- tetragonal YTiIr2Al (#119), (100) slab, d_slab = 8.0 Å: LDA electronic DOS in a window of about ±0.2 eV centered on the Fermi energy 0.836 states/eV per atom
- Y2CoAg (P4/mmm), (110) surface, 7.1 Å film: r2SCAN (remark: doubtful) electronic DOS in a window of about ±0.2 eV centered on the Fermi energy 0.801 states/eV per atom
- tetragonal MgMnPd6 (#107), (100) slab, d_slab = 3.9 Å: PBEsol electronic DOS in a window of about ±0.2 eV centered on the Fermi energy 0.780 states/eV per atom, spin polarisation in the vicinity of the Fermi level 13.46 %, largest local magnetic moment (spin contribution) 4.019 μB
- CaScTaIr2, slab cut parallel to the (100) plane, thickness of about 9 Å, with substitution of the outermost Ir by Cu: HSE06 electronic DOS in a window of about ±0.2 eV centered on the Fermi energy 0.470 states/eV per atom, spin polarisation in the vicinity of the Fermi level 9.53 %, largest local magnetic moment (spin contribution) 0.751 μB